Computed values

Within DFT-r2SCAN, Ti2Ag5 (I4/mmm) (-0.75% uniaxial strain along [100]) is found to have a volume of 17 Å³ per atom.
Within DFT-r2SCAN, cubic CdCu4Hf (F-43m) is found to have a formation energy of -0.2 eV per atom.
Zr2PdAu3 (P4mm) was studied in DFT-HSE06 (remark: doubtful: it includes the strain energy of another functional's geometry), where its formation energy equals -0.8 eV per atom.
orthorhombic B3Hf2 (Cmcm) was studied in MS-PBEl, where its formation energy equals -0.9 eV per atom.
Within DFT-r2SCAN, hexagonal As2Ba3Bi (P-62m) is found to have a hole mass (harmonic mean over directions) of 0.684 m_e, a shear modulus (Hill average) of 15.18 GPa, a Young's modulus (Hill average) of 39.40 GPa, an elastic constant C11 of 53.54 GPa and an elastic constant C12 of 27.98 GPa.
tetragonal BaO2Pb (P4/mmm) (in the unit cell of BaCaO2) was studied in DFT (LDA), where its shear modulus (Hill average) equals 46.10 GPa, its Young's modulus (Hill average) equals 124.2 GPa, its elastic constant C11 equals 190.8 GPa, its elastic constant C12 equals 140.8 GPa and its elastic constant C13 equals 73.31 GPa.
TaTiMoPd (P4mm) was studied in SCAN, where its density of states within about 0.2 eV of the Fermi level equals 0.699 states/eV per atom and its mean Fermi velocity equals 3.678 10⁵ m/s.
Within PET-OMat-S (machine-learned potential), hexagonal Ga2Lu3NiZn3 (P-62m) is found to have an elastic constant C44 of 64.00 GPa, a Poisson's ratio (Hill average) of 0.262, a longitudinal speed of sound in a polycrystal of 3.908 km/s, a transverse speed of sound in a polycrystal of 2.219 km/s and an elastic Debye temperature of 278.3 K.
CrBi4Te7 (C2/m) (+1.6% biaxial strain in the (010) plane) was studied in DFT-PBEsol, where its volume equals 32 Å³ per atom.
Li2NiBr5 (Cm) (-1.6% biaxial strain in the (010) plane) was studied in DFT-r2SCAN, where its net magnetic moment equals 0.0 μB per atom.
Within HSE12s+SOC, rhombohedral Ba4BiO6 (R-3c) is found to have a density of states within about 0.4 eV of the Fermi level of 0.229 states/eV per atom.
cubic Br6CrCs2 (Fm-3m) was studied in DFT-HSE06, where its calculated band gap equals 0.0 eV.
Within PET-OMat-S (machine-learned potential), Co4Ni3 (I4/mmm) is found to have a bulk modulus of 178 GPa.
Within DFT-r2SCAN, cubic Ag12BiIn3 (Im-3m) ([001] axis strained by -3.6%, remaining dimensions unchanged) (remark: doubtful: the k-mesh, or the interpolation on it, may be too coarse) is found to have a density of states within about 0.4 eV of the Fermi level of 0.285 states/eV per atom.
orthorhombic CaInLaTe3 (Cmcm) was studied in DFT-r2SCAN, where its hole mass (harmonic mean over directions) equals 0.621 m_e.
Within PET-OMat-S (machine-learned potential), monoclinic ordered CdSe0.125S0.375Te0.5 (C2) is found to have a lowest optical phonon at the zone centre (negative if imaginary) of 31.61 cm⁻¹.
CoMn3 (P4/nmm) was studied in HISS, where its calculated band gap equals 0.0 eV.
Within DFT-PBEsol, monoclinic GaI4In2Li (P2/m) is found to have a bulk modulus of 19 GPa.
Within r²SCAN+D3(BJ), rhombohedral BiS3Sb3 (R-3m) (-1% (0001) biaxial strain) is found to have a strain normal to the (0001) plane of 1.643 %.
cubic Co3IrSb4Ti4 (P-43m) was studied in RS-DDH, where its calculated band gap equals 1.0 eV.
orthorhombic CuPt5 (Cmmm) was studied in MEAM (force field) (remark: without LO-TO splitting), where its highest zone-center phonon frequency equals 190 cm⁻¹.
MnCr2Co3 (C2/m) was studied in DFT-PBEsol, where its bulk modulus equals 295 GPa.
TaPt6Pb (Cmmm) (Cmmm order) was studied in DFT-PBEsol, where its density of states within about 0.4 eV of the Fermi level equals 0.575 states/eV per atom and its energy relative to the P4/mmm order equals 51.03 meV/atom.
monoclinic ordered In0.5Al0.5P0.5Sb0.5 (P21/m) (+2% (001) biaxial strain) was studied in TPSS, where its density of states within about 0.2 eV of the Fermi level equals 0.323 states/eV per atom.